Calculations on NiSi₂ (nickel disilicide) (C2/m) with r²SCAN yield a formation energy from the elements of -0.19 eV/atom. Measurements on NiSi2 (Fm-3m) find a formation enthalpy of -0.3 eV/atom.
With PBEsol, we obtain for ZrB (Pnma) a Debye temperature ΘD from the average sound velocity of 649.2 K.